Simulation summary

DFT (r2SCAN) run on monoclinic zirconium oxide in P21/c, Cl incorporated on the O sublattice complexed with the O vacancy, charge -1, on the O site with 3 Zr at 2.05 to 2.16 Å finished: Bader charge of Zr (one atom 3.0 Å from the defect's centre) = 2.60 e, Bader charge of O (mean over 2 atoms 3.1 Å from the defect's centre) = -1.37 e, Bader charge of O (mean over 2 atoms 3.4 Å from the defect's centre) = -1.31 e, Bader charge of O (one atom 3.6 Å from the defect's centre) = -1.37 e, Bader charge of Zr (one atom 3.6 Å from the defect's centre) = 2.58 e, Bader charge of O (one atom 3.8 Å from the defect's centre) = -1.31 e